Simulation summary

C$_{17}$H$_{21}$BrO [No. 4]; r2SCAN+rVV10; electrons per atom (filled shells, C 2p) 2.9; band centre from the valence band top (filled shells, C 2p) -4.79 eV; electrons per atom (filled shells, H 1s) 0.7; band centre from the valence band top (filled shells, H 1s) -5.13 eV; electrons per atom (filled shells, O 2p) 4.5; band centre from the valence band top (filled shells, O 2p) -3.84 eV